DFT results

Q: What does r2SCAN meta-GGA give for Ga-site Li in hexagonal GaN (total magnetic moment 1 μB for q = -1 and 0 μB for q = -2)?
A: The mass-weighted lattice relaxation ΔQ between the -1 and -2 charge states is 1.40 amu^½ Å and the largest atomic displacement between the -1 and -2 charge states is 0.18 angstrom.

Task: estimate the r2SCAN meta-GGA result for a complex of interstitial H and an O monovacancy in α-quartz O2Si (space group P3221) (charge state -1).
Answer: net Bader charge of one silicon atom located 1.1 Å from the centre of the defect 2.79 e, net Bader charge of one silicon atom located 2.1 Å from the centre of the defect 2.01 e, net Bader charge of one oxygen atom located 2.2 Å from the centre of the defect -1.61 e, net Bader charge of one oxygen atom located 2.3 Å from the centre of the defect -1.61 e, mean QTAIM charge q(O) of 2 atoms 2.7 Å from the centre of the defect -1.62 e and net Bader charge of one oxygen atom located 3.0 Å from the centre of the defect -1.62 e

Q: What does LAK on r2SCAN geometries give for an O atom (bonded to 1 In and 3 Zn; 3.20 Å from the defect) at an O vacancy (charge 0; the missing O was bonded to 2 Ga and 1 Zn; nearest metals Ga at 1.1 Å, Zn at 2.1 Å, Ga at 2.8 Å, Ga at 3.0 Å and Ga at 3.2 Å) in amorphous form of InGaZnO4 (remark: such values missed their lab check; a learned potential made the glass)?
A: The ¹⁷O C_Q is -1.70 MHz.

Task: estimate the r2SCAN+rVV10 result for SiH(NMe2)3 adsorbed on bare Ru(0001) (coverage 0.99 per nm², reacted: split into SiC6H18N3 (on Ru) and H (on Ru), 1 Si-H bond opened) (remark: this method missed its lab check; other products may be lower).
Answer: reaction energy for chemisorption from the gas, with reaction at the surface (negative = exothermic) -3.79 eV

Task: estimate the rev-vdW-DF2//PBE0-D3(BJ) result for the gas-phase reaction Pt(CH3)2(cod) → Pt(CH3)(cod) + CH3 (cod: 1,5-cyclooctadiene) (remark: not checked against measurements).
Answer: enthalpy change for the reaction at 298 K 295.5 kJ mol⁻¹

Q: What does PBEsol on HSE06 geometries give for Zn on Si's site next to interstitial F in diamond cubic Si (space group Fd-3m) (charge +1, spin 1, about Cs symmetry, nucleus: Si with 4 Si at 2.36 to 2.37 Å, 3.69 Å from the atom with the most spin, mean of 6 alike) (remark: the ground state is unsure; not fully relaxed; sensitive to the k-mesh; the isotropic part lacks core polarization)?
A: The Si-29 contact hyperfine constant is -2.99 MHz and the anisotropic ²⁹Si hyperfine constant b (A∥ = a + 2b) is -1.50 MHz.

Task: estimate the r2SCAN+rVV10 result for the reaction Hf* + 4 Cl* + HBr(g) → Hf vacancy + HfCl3Br(g) + HCl(g) at a top Hf atom (originally bonded to 4 O and 3 Cl) on Cl-terminated m-HfO2(-111) (9.2 Cl nm⁻²) (surface unit cell of 1.31 nm²) (remark: this method missed its lab check on which materials etch; includes the strain of a crowded layer; may include a rearrangement of the surface).
Answer: energy of the overall reaction per atom removed 1.51 eV

Q: What does optB88-vdW//r2SCAN+rVV10 give for a full inhibitor layer of 3-hexyne (bound by hexyne → C6H9* + ½ H2) on bare (111) face of copper (1.48 nm² supercell, coverage of 2.7 molecules/nm²) (remark: r2SCAN+rVV10 missed its lab check on layers' densities and losses)?
A: The reaction energy per molecule, averaged over the layer is -0.38 eV and the reaction energy for refilling the vacancy left by the most weakly bound molecule is -0.16 eV.

Task: estimate the r2SCAN+rVV10 result for zinc blende AlN doped with 29.2% Sc on the cation sites (unstressed, disorder represented by a single Al34Sc14N48 quasirandom cell).
Answer: Bader charge of Al (average) 2.48 e, Bader charge of Sc (average) 1.86 e and Bader charge of N (average) -2.30 e

Task: estimate the ωB97M-V//ωB97X-D3(BJ) result for the gas-phase dissociation CHF3⁺ → CF3 + H⁺ (remark: not checked against measurements).
Answer: 0 K dissociation energy 4.52 eV

Task: estimate the PBEsol on r2SCAN+rVV10 geometries result for a free-standing (011) film of 8 cation layers cut from polar orthorhombic (Pca21) ZrO2 (polar axis c, with 3 NH3 taken up on each face per 38 Å² cell) (remark: not checked against measurements; includes the effect of the field from its faces' net charge; it may have no barrier to the lower form; only metastable).
Answer: surface excess energy per unit area relative to the parent crystal and gaseous NH3 at 0 K, averaged over both sides 0.385 J/m^2 and energy with respect to the bulk monoclinic (P21/c) phase and isolated NH3 at 0 K 166.0 meV per cation

Q: What does B2GP-PLYP-D3(BJ)//ωB97X-D3(BJ) give for the gas-phase ion-pair formation e⁻ + AlMe2 → AlMe⁺ + CH3⁻ + e⁻ (remark: not checked against measurements)?
A: The 0 K thermochemical threshold energy is 9.58 eV.

Q: What does PBEsol + harmonic transition-state theory on rescaled r2SCAN geometries and vibrations give for Cl interstitial migration in Pt (space group Fm-3m) (Cl2 atmosphere at 1 bar, treated as a dilute solid solution with no compound precipitation) (remark: not checked against measurements; run without spin, though r2SCAN would give the crystal moments; the small cell strains the interstitial, raising its energy; the small cell strains the saddle, raising its energy)?
A: The base-10 logarithm of the permeability in atoms per meter per second at 100 °C is -68.9, the base-10 logarithm of the permeability in atoms per meter per second at 400 °C is -30.3 and the base-10 logarithm of the permeability in atoms per meter per second at 800 °C is -12.3.

Task: estimate the DFT (PBEsol) result for interstitial H in NbSi2 (space group P6222) (remark: not checked against measurements).
Answer: defect formation energy relative to the lowest-energy H site at the Nb-rich limit where a native defect becomes spontaneous 0.00 eV, defect formation energy relative to the lowest-energy H site at the Si-rich limit where a native defect becomes spontaneous 0.12 eV and formation energy relative to the most stable H site, at the midpoint of the chemical potential range 0.00 eV

Task: estimate the BEEF-vdW on rescaled rev-vdW-DF2 geometries result for a subsurface H interstitial in CoSi(100) (Co/Si termination) (H coverage 10.3 atoms/nm² (8 per cell), most weakly bound atom at its most stable subsurface site within 2.15 Å of the surface, the rest staying adsorbed) (remark: the same calculation in rev-vdW-DF2 missed its lab check on pure metals; metastable, as a structure with two adatoms bonded lies lower; reference state: metastable, as a structure with two adatoms bonded lies lower).
Answer: energy referenced to hydrogen adsorbed on the surface 0.92 eV

Task: estimate the LAK on r2SCAN geometries result for β-Ga2O3 (C2/m) with substitutional Br_O at a concentration of 1.6×10²¹ cm⁻³ (2.78% of O sites) (periodic array of neutral dopants, site beside 3 Ga (1 of them tetrahedral), at the undoped r2SCAN lattice, no spin-orbit coupling) (remark: the same calculation in HSE06 missed its lab check; forms that distort the whole host were lower).
Answer: calculated band-gap change ΔEg for jellium electron doping of the pure host to the same carrier concentration -0.009 eV, increase in the absorption threshold energy on adding the same number of electrons to the undoped host in jellium 1.345 eV, m*e,opt of the undoped host at matched carrier density with jellium compensation 0.482 m_0 and unscreened plasma frequency of the undoped host with the same number of electrons in a jellium background 2.13 eV